{"compound": "Al8 La2 Ni1", "space_group": "P4/mmm, No. 123", "system": "shear strain of +3.38% between the [001] and [110] directions", "method": "SevenNet-0 (machine-learned potential)", "E(ε) − E(0) [meV per atom]": 9.778, "shear stress σ_s [GPa]": 1.025}
{"compound": "Al1 Co1 Ni1", "space_group": "Cm, No. 8", "method": "PET-OMat-S (machine-learned potential)", "compression modulus [GPa]": 167}
{"compound": "N1 Ru1 Ta1", "space_group": "P4/nmm, No. 129", "method": "PBEsol", "volume [Å3/atom]": 11.8}
{"compound": "Ag2SnBr6", "space_group": "Fm-3m", "method": "PET-OMAD-S (machine-learned potential)", "remark": "without LO-TO splitting", "highest Γ-point phonon frequency [cm^-1]": 230}
{"compound": "Mo3Ir", "space_group": "Pmm2", "method": "r2SCAN", "density of states N(E) averaged over approximately E_F ± 0.2 eV [states/eV per atom]": 0.965, "⟨v_F⟩ [10⁵ m/s]": 3.825}
{"compound": "ordered Na₀.₅Li₀.₅IrO₂", "space_group": "P2/m, No. 10", "system": "(010)-plane biaxial strain: -2.4%", "method": "r2SCAN", "theoretical electronic band gap [eV]": 1.71}
{"compound": "ordered In₀.₅Al₀.₅N", "space_group": "P3m1, No. 156", "system": "in the GaAlN₂ lattice", "measured": "In0.5Al0.5N (alloy, wurtzite, P63mc): optical gap = 2.56 eV (film, sputtered on sapphire, degenerate n-type 10^20-10^21 cm-3, Burstein-Moss shifted)", "method": "GW (G0W0@PBE)", "theoretical minimum direct band gap [eV]": 2.714}
{"compound": "ordered Hf₀.₂₅Zr₀.₇₅O₂", "space_group": "I4̄2m, No. 121", "method": "HSE06@PBE", "theoretical minimum direct band gap [eV]": 6.201}
{"compound": "ordered Si₀.₅Sn₀.₅", "space_group": "I4̄m2, No. 119", "system": "6 GPa", "method": "r2SCAN", "volumetric strain [%]": -6.937}
{"compound": "B2 lead selenide", "method": "LAK", "remark": "doubtful: it includes the strain energy of another functional's geometry", "ΔE relative to Cmcm [meV per atom]": 265.3}
{"compound": "corundum-type Mg₄Ta₂O₉", "system": "(112̄0)-plane biaxial strain: +1.2%", "method": "r2SCAN", "E(ε) − E(0) [meV per atom]": 2.679, "average in-plane stress (tensile positive) [GPa]": 3.584}
{"compound": "Al1 Cu1 Ti2", "space_group": "P4/mmm, No. 123", "system": "shear strain of +3.6% between the [001] and [110] directions", "method": "r2SCAN", "average distance from each atom to its closest neighbor [Å]": 2.684, "shortest Ti–neighbor distance in the first coordination shell [Å]": 2.623, "first-shell Ti bond distance (max.) [Å]": 2.876}
{"compound": "Cr1 Cu4 F7", "space_group": "R3m, No. 160", "method": "r2SCAN", "highest spin moment of any atom [μB]": 2.940}
{"compound": "Ruddlesden-Popper Sr₂ZrO₄", "system": "-2.4% strain applied along the [001] axis", "method": "PBEsol", "remark": "doubtful", "conduction-band effective mass [m₀]": 0.52}
{"compound": "ordered Mg₀.₇₅Hg₀.₂₅O", "space_group": "Cm, No. 8", "method": "PBEsol", "average distance from the Hg site to its 5 nearest neighbors [Å]": 2.409}
{"compound": "Al3 La3 N2 O6", "space_group": "Cm, No. 8", "system": "-3% strain applied along the [010] axis", "method": "PBEsol", "reciprocal of the direction-averaged inverse hole effective mass [m₀]": 3.628, "E(ε) − E(0) [meV per atom]": 7.506, "uniaxial stress σ (positive in tension) [GPa]": -5.315}